DFT results

Cd_Ga in GaNb2C MAX phase in P63/mmc, #194 (sublattice concentration 1/8) was studied in PBEsol, where its average DOS within approximately ±0.4 eV of the Fermi level equals 0.398 states/eV per atom.
A (10-11) slab of AlYSi2 in P-3m1, #164 (film 16.9 angstroms in thickness) was studied in MS1, where its E_vac − E_F equals 4.2 eV.
Within HSE06, P_Si in SiGe in P4122, #91 (sublattice concentration 1/32) (remark: doubtful) is found to have an energy of substitution of 0.5 eV.
S_N (site 1 of 3) in CrMg2SrN4 in Pmn21, #31 (sublattice concentration 1/16) was studied in PBEsol (remark: doubtful), where its calculated maximum gap around the Fermi energy equals 1.439 eV.
Within HISS, a (001) slab of scheelite YLiF4 (film 10.7 angstroms in thickness) (remark: doubtful: it includes the strain energy of another functional's geometry) is found to have a surface energy of 0.8 J m-2.
The (010) surface of BeHgZnTe3 in Imm2 (6.4 Å film) was studied in r2SCAN, where its ionization potential equals 5.1 eV.
The (110) surface of FeRhPd in P4/nmm (7.6 Å film) was studied in PBEsol, where its surface energy equals 2.3 J m-2.
Bi_Ti in RhTi2Sr3O9 in P-3m1, #164 (sublattice concentration 1/6) was studied in PBEsol, where its energy of substitution equals 8.3 eV.
Within HSE06, a neutral Ni vacancy in TiV2NiSi2 in R-3m (24-atom cell, from the pure elements) (remark: doubtful: it includes the strain energy of another functional's geometry) is found to have an E_form of 0.3 eV.
Within r²SCAN+D3(BJ)-ATM, a sheet of GeAsSe in C2/m, #12 (5 layers thick) is found to have a cleaving energy of 0.3 J m-2.
Within r2SCAN, Pb2SSe in Pmmm is found to have a lattice constant a of 4.292 Å, a cell length b of 6.084 Å and a c lattice constant of 12.89 Å.
V_Pd[0] in Ag4Pd2Ca in I4/mmm, #139 (28 atoms per supercell, pure elements as reference) was studied in PBEsol, where its E_form equals 1.6 eV.
Within PBEsol, Ag2SnSSe2 in Cmc21 is found to have a calculated energy gap of 0.0 eV.
Y substituting for Au in A15 Ta3Au in Pm-3n (1 in 8) was studied in rMS-RPBEl (remark: doubtful: it includes the strain energy of another functional's geometry), where its energy of substitution equals 2.5 eV.
A (100) slab of Zn2AuBaSi in I4mm, #107 (film 8.8 angstroms in thickness) was studied in HSE06 (remark: doubtful: it includes the strain energy of another functional's geometry), where its surface energy equals 0.8 J m-2.
Within BEEF-vdW, a (100) film of In3Ru (~7 Å thick) is found to have an average DOS within approximately ±0.2 eV of the Fermi level of 0.530 states/eV per atom.